extra nickel atom in fluorosilicate glass (SiOF) with F content of 7%, charge +2, Fermi level at mid-gap, mean over cells' lowest sites / HSE06 on r2SCAN geometries (remark: not checked against measurements; the glass is a bond-switching model) / solution energy relative to an isolated Ni atom: -0.41 eV
HfZrO4 in P2_1, no. 4, interstitial potassium atom, an ordered alloy / r2SCAN with HSE06 band edges + a polaron self-interaction correction (remark: a lower state may be missing; the carriers may be the host's own; such peaks were too low in GaN) / PL peak position for radiative hole capture by the 0 charge state: 3.42 eV
cubic ZrN in Fm-3m, no. 225, O trapped at a vacancy of Zr, O next to 3 Zr and 4 N / r2SCAN / O vibrational energy ħω (lowest of three modes, frozen host lattice): 58 meV / O vibrational energy ħω (middle of three modes, frozen host lattice): 73 meV / energy of the highest of the three local vibrational modes of O in a frozen host lattice: 73 meV
interfacial F in the Cu(111)/Ti-TiN(111) coincidence interface (Ti-terminated TiN), one solute atom per 0.66 nm², matched at 4:3 surface cells, rotated by 30°, TiN strained by -2.4% and -2.4% / PBEsol (remark: the same calculation in r2SCAN missed its lab check; an idealized interface, with no sites tried inside the TiN; the conductor would break within itself first) / solute-induced change in the work of separation per solute atom in the Rice-Wang model, solute on the TiN side after fracture (negative = embrittling): -3.29 eV
protonolysis reaction Sn(CH3)F3(g) + HF(g) → SnF4(g) + CH4(g) / ωB97X-D3(BJ) / entropy of the singlet transition state relative to the separated reactants at 298 K and 1 bar: -147.9 J/(mol K) / ΔE_ZPE (singlet TS minus separated reactants): -2.1 kJ mol⁻¹
inward diffusion of P at the Al-terminated γ-TiAl(110) surface, indices of the four-atom cell, 1.5 P atoms/nm², from its most stable site up to 2.15 Å deep to that 2.15 to 5 Å deep / rev-vdW-DF2 (remark: not checked against measurements; a whole plane shifted sideways, so it may depend on the slab's size; not the effective barrier, as the route passes a lower minimum that would trap the atom) / energy of the saddle point relative to the starting site, without zero-point energy: 2.18 eV
the aqueous cleavage of the Ge-O bond of Ge(GeH3)(OH)2-OGeH3 (a cluster model of germanium's native oxide) by water, 3 further explicit waters, in pure water, an alternative to the lowest path found, associative path / ωB97M-V/SMD//B3LYP-D4 (remark: this method missed its lab check) / overall free-energy barrier ΔG‡ (25 °C, largest climb from the reactants or any earlier minimum): 91.8 kJ mol⁻¹
trigonal Ni2Al3 in P-3m1, no. 164, vacancy-mediated migration of beryllium, on Al's site, paired with a vacancy of Al / r2SCAN (remark: not checked against measurements) / vacancy–solute binding energy, positive for attraction: -0.05 eV
reactant complex of the gas-phase reaction Mo(MeCp)(CO)2(NO) + SiH(OSiH3)3 → MoH(CO)2(NO) + Si(OSiH3)3(cyclo[C(CH3)CHCHCHCH]), singlet; second reactant: a molecular model of a hydride; surface modeled: silica / PW6B95-D3(BJ)//ωB97X-D3(BJ) (remark: not checked against measurements) / H(298 K) − ΣH(free reactants, 298 K): -29.6 kJ mol⁻¹
H diffusion toward the bulk at the Al-terminated RuAl(100) surface, the most weakly bound atom of an adsorbed layer of 9.8 H atoms/nm² (7 per cell), with the others left on the surface, from its most stable site up to 2.15 Å deep to that 2.15 to 4.3 Å deep / RPBE on rescaled rev-vdW-DF2 geometries (remark: not checked against measurements; not the effective barrier, as the route passes a lower minimum that would trap the atom) / energy of the saddle point relative to the starting site, without zero-point energy: 0.19 eV
the gas-phase ligand exchange MoH(O)2Br + AlH3 → MoH2(O)2 + AlH2Br / ωB97X-D3(BJ) / r_Mo–H (new bond in product 1): 1.72 angstrom / Mo–H Mayer bond order in the first product (new bond): 0.94 / net atomic charge of Mo in the first product by Hirshfeld partitioning: 0.86 e / new Al–Br bond length in the second product: 2.25 angstrom / MBO(Al–Br) for the new bond in the second product: 1.18 / Al Hirshfeld charge (product 2): 0.49 e
LaF3 (bulk) in P-3c1, etch reaction LaF3(s) + 2 PEt3(g) → LaF3(PEt3)2(g) / rev-vdW-DF2//r2SCAN+rVV10 (remark: only r2SCAN+rVV10 has a lab check's verdict) / overall energy of reaction per atom etched: 2.34 eV
amorphous 10:1:1 indium-gallium-zinc oxide, O atom (of a hydroxyl; neighbours Zn at 2.00 Å (which has 5 O), In at 2.26 Å (6 O), In at 2.33 Å (6 O); H at 0.979 Å; 0.98 Å from the defect) at an O vacancy holding two H (charge +2; as one H on metal and a hydroxyl; the missing O was bonded to 3 In and 1 Ga; nearest metals Ga at 1.8 Å, In at 2.2 Å, In at 2.5 Å, In at 2.8 Å and In at 3.6 Å) / r2SCAN ΔSCF (remark: a learned potential made the glass; includes a lasting rearrangement of the glass; without the cell's charged background, about 0.2 eV higher per unit of positive charge) / O 1s core-level shift (CLS) from the mean O binding energy in the pristine film: 1.50 eV
the product complex of the gas-phase protolysis MnCp2 + HI → MnCpI + CpH, sextet / r2SCAN-D4//ωB97X-D3(BJ) (remark: not checked against measurements; a ground state's spin is unsure) / H(298 K) − ΣH(free reactants, 298 K): -103.2 kJ mol⁻¹
wurtzite GaN in P63mc, Be on Ga's site next to Zn on Ga's site, net spin 1 μB at charge -1 and 0 μB at charge -2 / HISS (remark: the pair isn't bound at some charges; such barriers missed their lab check, and real ones can be far lower) / height of the crossing point above the initial-state minimum in the configuration coordinate diagram, electron capture at q = -1: 0.57 eV / Marcus barrier height for electron trapping at the defect with charge -1: 0.82 eV / nonradiative hole capture barrier in the Marcus approximation, charge state -2 before capture: 0.08 eV
rhombohedral ZnInGaO4 in R3m, no. 160, interstitial cobalt atom, in the growth that favours it most, with chemical potentials relative to the elements of 0 eV for Co / r2SCAN with HSE06 band edges (remark: not converged with the cell's size; a lower state may be missing; an unsure finite-size correction; the guest may have taken a host atom's site; not checked against measurements) / formation energy at the VBM for charge state +4: -3.48 eV
cubic Ni3Si in Pm-3m, no. 221, vacancy-mediated migration of aluminum, on Ni's site, paired with a vacancy of Ni, rich limits set by the pure elements or spontaneous vacancies, ignoring other compounds / optB86b-vdW on r2SCAN geometries (remark: the same calculation in r2SCAN missed its lab check; an upper bound; diffusion in real samples may be far faster) / diffusion activation energy at the equilibrium vacancy concentration under Ni-rich conditions: 2.42 eV / diffusion activation energy at the equilibrium vacancy concentration under Si-rich conditions: 1.81 eV
HfSiO4 in I41/amd, Al on Si's site next to F on O's site, in its lowest form at each charge / HSEsol (remark: the supercell may bias an open shell's anisotropy; not checked against measurements) / dE_f/dε_∥ ((001) biaxial strain, tension positive, charge state +1, E_F = E_VBM): -45 meV/% / strain derivative of the defect formation energy for uniaxial stress along [100] (tensile strain positive), charge state +1, E_F at the VBM, minimum over defect orientations: -22 meV/% / formation energy change per unit tensile strain under [100] uniaxial stress, highest value over orientations, q = +1, E_F at the valence band maximum: -21 meV/%
a shorted capacitor of polar (Pca21) HfO2 (001) between Ta-ended TaC(111) electrodes, 8 cation planes thick, rock-salt TaC strained to fit the film, abrupt single-domain model, polarization counted from cubic fluorite / r2SCAN+rVV10 (remark: this method missed its lab check; includes any change in the interface's bonding) / Δφ_Bn on switching P from pointing toward the electrode to pointing away from it: -0.83 eV / effective screening length λ: -0.059 angstrom
luzonite-type Ga3AlAs4, interstitial tantalum atom, an ordered alloy / r2SCAN / nearest-neighbor Ta-Ga distance (charge state +2): 2.65 angstrom / nearest-neighbor Ta-Ga distance (charge state +1): 2.58 angstrom / nearest-neighbor Ta-Ga distance (charge state 0): 2.57 angstrom / nearest-neighbor Ta-Ga distance (charge state -1): 2.54 angstrom
wurtzite AlN in P6_3mc, no. 186, substitutional ruthenium on the aluminum site, charge -2, 3 unpaired electrons / r2SCAN + T-matrix (remark: not checked against measurements; the defect's scattering is probably a little low; a charged defect's resonance can depend on the cell's size; leaves out scattering by the defect's spin or reorientation) / minimum resonant phonon-scattering frequency, sharp or broad, from the phase shifts δ(ω): 2.7 THz
amorphous HfO2 on amorphous InGaZn4O7, O vacancy with added N (charge +1; 0.2 Å into the amorphous HfO2 from the interface; nearest its centre are N at 0.0 Å, O at 1.5 Å and Ga at 1.9 Å) in a stack / PBEsol on HSE06 geometries (remark: atoms' shifts narrowly missed their lab check; one small model of the interface) / change in initial-state Hf 4f binding energy caused by the defect at one atom 3.5 Å from its centre: 0.35 eV / change in initial-state O 1s binding energy caused by the defect at one atom 3.5 Å from its centre: 0.17 eV
(101) surface of α-cristobalite SiO2 with 4.9 Q³ silanols per nm², reaction O-SiH2(NEt2)* + NH3 → O-SiH(NH2)(NEt2)* + H2 (co-reactant's ligand exchange; following O-H* + SiH2(NEt2)2 → O-SiH2(NEt2)* + HNEt2; the grafted Si is bonded to one O of the surface), 1.63 nm² cell / HSE06-D3(BJ)//r2SCAN+rVV10 (remark: not checked against measurements) / reactant adsorption energy (negative if bound): -0.69 eV / net energy change from isolated reactants to isolated products: -0.62 eV / reaction energy from isolated reactants to adsorbed products (before desorption): -0.71 eV / energy required to desorb the gaseous product: 0.09 eV
surface reaction SiH2Cl2_ad → SiHCl2_ad + H_ad on Si-terminated TaSi2(10-12) in the presence of 15.7 coadsorbed F per nm², 1.53 nm² cell / harmonic transition-state theory on optB88-vdW//rev-vdW-DF2 (remark: the same calculation in rev-vdW-DF2 missed its lab check on clean surfaces' barriers; the surface itself rearranges; the layer rearranges into a lower form than its reference; it may split as it lands; the layer has a lower arrangement that the search missed; counts from the reactant's rearranged layer; the search may have missed a lower arrangement of the layer; may include a further rebuilding of the surface) / log10 of the rate constant of the forward reaction in s⁻¹ at 200 °C: -6.7 / log10 of the rate constant of the forward reaction in s⁻¹ at 300 °C: -3.4 / log10 of the rate constant of the forward reaction in s⁻¹ at 400 °C: -1.2